First-principles data

With r2SCAN+rVV10, we obtain for an isolated TiO2(101) slab of 6 cation layers cleaved from bulk anatase (I41/amd) (1 La (on Ti) + 1 H (interstitial) per 39 Å² 2×1 cell, clean faces, dopants at the film centre) (remark: not checked against measurements) a solution energy (taking up hexagonal La2O3 and H2O and giving off rutile TiO2) of 1.427 eV per La and an absolute difference in vacuum-level step between the doped and undoped films of 0.12 eV.